Task: estimate the PBEsol on r²SCAN+rVV10 geometries result for (001)-oriented polar orthorhombic Hf0.5Zr0.5O2 (space group Pca2_1) between short-circuited (110)-oriented molybdenum electrodes (8 cation planes, ordered cation sublattice, film's in-plane lattice imposed on bcc Mo, abrupt monodomain model, top interface with Y on all outermost cation sites and a deficit of 1/2 O per such site, P (from cubic fluorite) pointing toward the bottom interface) (remark: the same calculation in HSE06 missed its lab check).
Answer: electron barrier (interface that the polarization points away from) 2.69 eV, electron barrier (interface that the polarization points toward) 1.12 eV, hole barrier (interface that the polarization points away from) 1.32 eV and hole barrier (interface that the polarization points toward) 2.89 eV

Task: estimate the r²SCAN-D4//ωB97X-D3(BJ) result for the electron-induced dipolar dissociation of gaseous ScOF into O⁻ and ScF⁺ (remark: not checked against measurements).
Answer: thermochemical threshold energy at 0 K 11.92 eV

Task: estimate the r²SCAN with spin–orbit coupling + Boltzmann transport result for alpha-Al3Y (remark: the same calculation in r2SCAN missed its lab check).
Answer: phonon-limited resistivity at 295 K (along a) 22.9 μΩ cm, phonon-limited resistivity at 295 K (along c) 9.26 μΩ cm and phonon-limited resistivity at 295 K (averaged over directions) 15.4 μΩ cm

Task: estimate the ωB97M-V//ωB97X-D3(BJ) result for the gas-phase dissociation TiCl(NMe2)⁺ → Ti(NMe2) + Cl⁺ (remark: not checked against measurements; a ground state's spin is unsure).
Answer: dissociation energy at 0 K 11.44 eV

Q: What does transition-state theory on optB88-vdW//r²SCAN+rVV10 give for the reaction AlMe3 → AlMe2* + Me* (AlMe3 = trimethylaluminium) at a full inhibitor layer of butanethiol (bound by BuSH → C4H9S* + ½ H2; 5.7 per nm²) on clean Ru(0001) (1.57 nm² supercell, gas pressure 10 Pa) (remark: not checked against measurements; from a constrained structure, not a true saddle; the inhibitors move aside, over an unknown barrier; the top may be a constrained point on the way into the layer; with estimated vibrations)?
A: The Arrhenius activation energy of the reaction from the adsorbed state (250 °C) is 1.96 eV, the log10 of the rate constant of the reaction from the adsorbed state in s⁻¹ (250 °C) is -8.0, the log10 of the reverse rate constant in s⁻¹ (250 °C) is 2.6 and the log10 of the forward rate per site in s⁻¹, ignoring the reverse reaction (250 °C) is -15.6.

Task: estimate the LAK on r²SCAN geometries result for an O vacancy (charge +1; the missing O was bonded to 3 Ga; nearest metals Ga at 1.9 Å, Ga at 2.2 Å, Ga at 2.6 Å, Ga at 2.7 Å and Ga at 2.9 Å) in amorphous Ga2O3 (remark: not checked against measurements; a learned potential made the glass; this form is never the stable one in HSE06).
Answer: standard deviation of the whole ESR pattern from In, Ga and H hyperfine splittings 123.3 mT, standard deviation of the whole ESR pattern from In, Ga and H hyperfine splittings (without the nucleus that adds most) 6.4 mT and participation ratio of the spin (as a share of a cell of about 180 atoms) 0.026

Task: estimate the scalar-relativistic ωB97M-V result for a neutral Ti atom interacting with a neutral Pb atom in vacuum (lowest state found, classical two-body scattering using the repulsive portion of V(R), COM collision energy) (remark: not checked against measurements).
Answer: momentum-transfer cross section (at 100 eV) 4.96 Å², momentum-transfer cross section (at 300 eV) 3.03 Å², momentum-transfer cross section (at 1000 eV) 1.63 Å² and momentum-transfer cross section (at 3000 eV) 0.869 Å²

Q: What does rev-vdW-DF2 give for an ordered monolayer of the carboxylic acid C13H26O2 (R-COOH → RCOO* + ½ H2, R = dodecyl) on clean Mo(110) (grafting density 3.58 molecules/nm², 1 per simulation cell) (remark: a carboxylate has bent over, and binds through its carbon too)?
A: The number of gauche bonds in the tails is 0 per cell, the mean number of bonds to the surface is 6 per molecule, the mean bond length from the molecule's O to the surface's Mo is 2.17 Å and the mean bond length from the molecule's C to the surface's Mo is 2.40 Å.